Computed values

the reaction CH4* → CH3* + H* on Rh(111) precovered with 7.9 CH3 per nm², 1.01 nm² cell by rev-vdW-DF2 (remark: this method missed its lab check on clean surfaces' barriers; the layer rearranges into a higher form than its reference, and a lower one may exist; the barrier may be too high, as the path starts above the reactants' lowest state; the search may have missed a lower arrangement of the layer) → reverse reaction barrier with respect to separately adsorbed products 0.34 eV
gas-phase dissociation GeEtCl⁻ → GeCl + C2H5⁻ by ωB97M-V//ωB97X-D3(BJ) (remark: not checked against measurements) → 0 K dissociation energy 3.80 eV